With r2SCAN+rVV10, we obtain for Na3Sr3GaP4 in P63mc a vibrational free energy at 50 K of 30 meV per atom, a vibrational free energy at 100 K of 26 meV per atom, a vibrational free energy at 200 K of 7 meV per atom, a vibrational free energy at 298 K of -23 meV per atom, a vibrational free energy at 600 K of -158 meV per atom and a vibrational free energy at 1000 K of -397 meV per atom.
Calculations on orthorhombic K2HgCl4·H2O in Pbam, no. 55 with r²SCAN yield a vibrational free energy at 50 K of 82 meV per atom, a vibrational free energy at 100 K of 77 meV per atom, a vibrational free energy at 200 K of 55 meV per atom, a vibrational free energy at 298 K of 23 meV per atom, a vibrational free energy at 600 K of -111 meV per atom and a vibrational free energy at 1000 K of -343 meV per atom.